C13H10CuN2O4 in No. 4; r2SCAN+rVV10; pressure derivative of the band gap -27.1 meV/GPa; calculated V(dE_g/dV) 0.52 eV; calculated dE_g^dir/d ln V 0.55 eV; B 19.1 GPa
Co2Pt in No. 139; r2SCAN; magnetic moment 1.40 μB per atom
CrSO4·5H2O in No. 2; r2SCAN+U+rVV10; calculated minimum vertical gap between the valence and conduction bands 2.40 eV
CsHgPo in No. 71; r2SCAN+rVV10; interband ε_2 at 3 eV 8.0; interband ε_2 at 5 eV 3.6
Ag3Ni2O4 in No. 194; r2SCAN; Bader volume averaged over Ag sites 16.3 Å^3; Bader volume averaged over Ni sites 7.5 Å^3; Bader volume averaged over O sites 10.2 Å^3
InAlTe3 in No. 14; r2SCAN+rVV10 shifted to the HSE06 gap; n_∞ 2.92; optical permittivity ε_opt 8.51; 589 nm refractive index 3.59; double refraction at long wavelengths 0.118; Δn at 589 nm 0.529; optical absorption edge at 1 μm⁻¹ (direct transitions only) 1.80 eV
YSc2MgC in No. 123; r2SCAN; average QTAIM charge of Y 1.35 e; average QTAIM charge of Sc 1.35 e; average QTAIM charge of Mg -1.56 e; average QTAIM charge of C -2.49 e
Ba2PdPt4Sb3 in No. 115; r2SCAN; Ba-site V_zz -0.83 ×10²¹ V/m²; Ba-site field-gradient asymmetry parameter 0.72; size of the Ba NMR quadrupolar coupling C_Q 4.73 MHz; highest ν_NQR(Ba) 2.56 MHz; Pd-site V_zz 2.43 ×10²¹ V/m²; Pd-site field-gradient asymmetry parameter 0.00
ZrSnTe in No. 129; r2SCAN; average QTAIM charge of Zr 1.53 e; average QTAIM charge of Sn -0.53 e; average QTAIM charge of Te -0.99 e
C10H8ClN in No. 29; r2SCAN+rVV10; energy above the ground-state hull 237 meV atom⁻¹; E_coh 5.13 eV per atom; theoretical density 1.47 g/cm³
Sc4SbPSe2 in No. 10; r2SCAN; unscreened Drude plasma energy 3.89 eV; unscreened plasma energy (minimum over polarisation directions) 3.29 eV; lowest plasmon frequency 17.44 eV; α_s (opaque sample) 60 %; daylight transmission at 10 nm thickness 45 %; hyperbolic bandwidth 0.09 eV
C24H30Cl4N4O2 in No. 2; r2SCAN + SOC; magnitude of the valence-band spin splitting 0.00 meV; valence-band spin-splitting constant 0.00 eV Å; spin-splitting energy ΔE (CB) 0.00 meV; linear spin-splitting coefficient of the conduction band 0.00 eV Å
Ca3Au4Al4 in No. 71; r2SCAN; formation energy -0.74 eV per atom
Cs3CaMg2Br9 in P-3m1; r2SCAN+rVV10; electron effective mass 0.35 m₀
methylammonium hexafluorosilicate in No. 15; r2SCAN+rVV10; C-site V_zz 4.02 ×10²¹ V/m²; C-site field-gradient asymmetry parameter 0.01
Eu2TeI2 in No. 166, 151Eu Mössbauer resonance; r2SCAN+rVV10; δ(Eu) relative to EuF3 -12.7 mm/s; nuclear quadrupole coupling constant of europium 0.64 mm/s; Eu-site V_zz 0.51 ×10²¹ V/m²; Eu-site field-gradient asymmetry parameter 0.00